Computed values

Task: estimate the RPBE//r2SCAN+rVV10 result for the reaction AsH3(g) → AsH2* + H* (dissociative adsorption) at two top atoms that surface each other across a trough (bare Si and bare Si) on otherwise H-covered Si(110) (1.25 nm² cell) (remark: not checked against measurements).
Answer: E_ads before reaction (negative = bound) 0.11 eV and reaction energy with the separated reactants as the zero of energy, to the product -2.09 eV